1. gas-phase reaction Ir(EtCp)(cod) → IrH(cod) + cyclo[C(CHCH3)CHCHCHCH], cod: 1,5-cyclooctadiene: CCSD(T)//PBE0-D3(BJ) (remark: the same calculation in ωB97M-V missed its lab check on main-group barriers; the saddle lies below the separated products) enthalpy barrier at 298 K for one step 325.8 kJ mol⁻¹
2. gas-phase reaction Ag(NEt2) → AgH + EtN=CHMe: ωB97M-V//PBE0-D3(BJ) (remark: not checked against measurements) one-step enthalpic barrier at 298 K 141.0 kJ mol⁻¹, single-step barrier height in Gibbs free energy at 298 K and 1 bar 139 kJ mol⁻¹, single-step barrier height in Gibbs free energy at 500 K and 1 bar 138 kJ mol⁻¹, single-step barrier height in Gibbs free energy at 700 K and 1 bar 137 kJ mol⁻¹
3. ligand-exchange pathway from MoF6 + Al(CH3)3 to Mo(CH3)F5 + Al(CH3)2F in the gas phase: PW6B95-D3(BJ)//ωB97X-D3(BJ) (remark: not checked against measurements) enthalpic barrier at 298 K from infinitely separated reactants along the singlet reaction path -5.4 kJ mol⁻¹
4. ligand-exchange pathway from MoCl4 + SiH2I2 to MoCl3I + SiH2ClI in the gas phase: PBE0-D3(BJ)//ωB97X-D3(BJ) (remark: not checked against measurements) 298 K activation enthalpy for the triplet channel measured from the separated-reactant asymptote 49.1 kJ mol⁻¹
5. gas-phase reaction MoO2HBr → MoO2 + HBr: ωB97M(2)//PBE0-D3(BJ) (remark: not checked against measurements; the saddle lies below the separated products; the products need a change of spin) one-step enthalpic barrier at 298 K 276.1 kJ mol⁻¹
6. the gas-phase reaction WCl5 + Si(CH3)(OSiH3)3 → W(CH3)Cl4 + SiCl(OSiH3)3, second reactant: a molecular model of a methyl; surface modeled: a low-k organosilicate: PW6B95-D3(BJ)//ωB97X-D3(BJ) (remark: not checked against measurements; strong spin-orbit coupling is left out) ΔH‡ (298 K, doublet path, vs. separated reactants) 135.8 kJ mol⁻¹
7. gas-phase reaction Zn(iPr)2 → ZnH(iPr) + propene: CCSD(T)//PBE0-D3(BJ) (remark: not checked against measurements) one-step enthalpic barrier at 298 K 185.3 kJ mol⁻¹
8. gas-phase reaction HCl + SiH3OSiOSiH3 → SiHCl(OSiH3)2, second reactant: a molecular model of a twofold Si, which is a silylene; surface modeled: silica: r2SCAN-D4//ωB97X-D3(BJ) (remark: not checked against measurements) enthalpic barrier at 298 K from infinitely separated reactants along the singlet reaction path 10.4 kJ mol⁻¹
9. the gas-phase oxidative addition RhCl(PF3) + CH4 → RhH(CH3)Cl(PF3): CCSD(T)//ωB97X-D3(BJ) (remark: the same calculation in ωB97M-V missed its lab check on activation energies; its basis overbinds saddles with such heavy atoms, so the barrier is probably too low) 298 K activation enthalpy for the triplet channel measured from the separated-reactant asymptote 88.4 kJ mol⁻¹
10. the gas-phase reaction SiH2Br2 + H2O → SiH2Br(OH) + HBr: PBE0-D3(BJ) (remark: not checked against measurements; the barrier from the reactants' complex may be much higher) ΔH‡ (298 K), one step, relative to separated reactants 40.3 kJ mol⁻¹, entropic term ΔS‡ of the one-step barrier at 298 K and 1 bar, measured from separated reactants -148 J/(mol K)
11. the gas-phase ligand exchange Ir(acac)(CO)2 + Al(CH3)3 → Ir(CH3)(CO)2 + Al(acac)(CH3)2, acac: acetylacetonate: ωB97M-V//ωB97X-D3(BJ) (remark: not checked against measurements) enthalpic barrier at 298 K from infinitely separated reactants along the singlet reaction path -15.5 kJ mol⁻¹
12. gas-phase reaction Si(iBu)Cl3 → SiHCl3 + Me2C=CH2: CCSD(T)//PBE0-D3(BJ) (remark: not checked against measurements) one-step enthalpic barrier at 298 K 296.3 kJ mol⁻¹
13. gas-phase reaction BiH2(NH2) → BiH + NH3: r2SCAN-D4//PBE0-D3(BJ) (remark: not checked against measurements; the products need a change of spin) one-step enthalpic barrier at 298 K 144.3 kJ mol⁻¹
14. gas-phase reaction NH3 + Si(OH)(OSiH3)3 → H2O + Si(NH2)(OSiH3)3, second reactant: a molecular model of a lone silanol; surface modeled: silica: r2SCAN-D4//ωB97X-D3(BJ) (remark: not checked against measurements) enthalpic barrier at 298 K from infinitely separated reactants along the singlet reaction path 121.9 kJ mol⁻¹
15. gas-phase reaction RuO4 + Si(OH)(OSiH3)3 → RuO3(OSi(OSiH3)3)(OH), second reactant: a molecular model of a lone silanol; surface modeled: silica: PBE0-D3(BJ)//ωB97X-D3(BJ) (remark: not checked against measurements) enthalpic barrier at 298 K from infinitely separated reactants along the singlet reaction path 107.8 kJ mol⁻¹
16. gas-phase reaction BHBr2 → BBr + HBr: r2SCAN-D4//ωB97M-V (remark: the same calculation in ωB97M-V missed its lab check on main-group barriers; the saddle lies below the separated products) enthalpy barrier at 298 K for one step 314.2 kJ mol⁻¹